{"formula": "Ba2TeSe", "sg": "R-3m", "xc": "r2SCAN", "E_g (r2SCAN, no SOC) [eV]": 2.01}
{"formula": "monoclinic CsSc2Cl7", "sg": "P21/m, #11", "xc": "r2SCAN", "E_g (r2SCAN, no SOC) [eV]": 3.65}